First-principles data

We ran HSE06 on Bi adatom defect on a suspended 1T-ZrS$_{2}$ monolayer (remark: such sites, shapes and spins missed their lab check) and found that its nearest-neighbour Bi–S distance in charge state -1 is 2.52 angstrom, its perpendicular height of the Bi atom above the sheet's outermost atomic plane for q = -1 is 1.40 angstrom and its Bader charge of Bi for the defect in charge state -1 is 0.22 e.